Simulation summary

When a titanium atom occupying a germanium lattice site (Ti_Ge) in α-quartz GeO2 (charge +1, spin 1/2, about C1 symmetry, nucleus: O with 1 Ge at 1.85 Å and 1 Ti at 1.99 Å, with the most spin) is calculated with HSE06 hybrid DFT (remark: a lower, rearranged state exists), the Fermi contact hyperfine coupling a_iso of ¹⁷O is -48.7 MHz, the ¹⁷O anisotropic hfi parameter (A∥ − a)/2 is -130 MHz, the ¹⁷O quadrupole coupling constant is -13.7 MHz, the quadrupole asymmetry parameter is 0.63, the Voronoi spin population of the atom is 0.882 electrons and the integrated s spin density inside the atomic PAW sphere is 0.013 electrons.
We ran PBEsol on HSE06 geometries on the gallium-nitrogen pair (Ga_Al–N_O) in alpha-Al2O3 in #167 (charge +2, spin 1/2, about C1 symmetry, nucleus: O with 1 N at 1.44 Å and 3 Al at 1.87 to 2.15 Å, 1.44 Å from the atom with the most spin) and found that its Fermi contact hyperfine coupling a_iso of ¹⁷O is -2.58 MHz, its ¹⁷O anisotropic hfi parameter (A∥ − a)/2 is -13.9 MHz, its ¹⁷O quadrupole coupling constant is -12.4 MHz and its Voronoi spin population of the atom is 0.070 electrons.
We ran DD-PBE0 on HSE06 geometries on Mg on Hf's site next to Si on Hf's site in monoclinic HfO2 in P21/c (charge -1, spin 1/2, about C1 symmetry, nucleus: O with 1 Si at 1.83 Å and 2 Hf at 2.10 to 2.11 Å, 2.47 Å from the atom with the most spin) (remark: this charge is never the stable one) and found that its Fermi contact hyperfine coupling a_iso of ¹⁷O is -3.17 MHz, its ¹⁷O anisotropic hfi parameter (A∥ − a)/2 is -3.36 MHz, its ¹⁷O quadrupole coupling constant is -2.88 MHz and its Voronoi spin population of the atom is 0.017 electrons.
We ran PBEsol on HSE06 geometries on the aluminum-hydrogen pair (Al_Si–H_i) in hafnon (HfSiO4) (charge -1, spin 1/2, about C1 symmetry, nucleus: O with 1 Si at 1.64 Å and 2 Hf at 2.15 to 2.19 Å, 2.1 Å from the atom with the most spin) (remark: this charge is never the stable one) and found that its Fermi contact hyperfine coupling a_iso of ¹⁷O is -35.3 MHz, its ¹⁷O anisotropic hfi parameter (A∥ − a)/2 is -8.93 MHz, its ¹⁷O quadrupole coupling constant is -2.55 MHz and its Voronoi spin population of the atom is 0.054 electrons.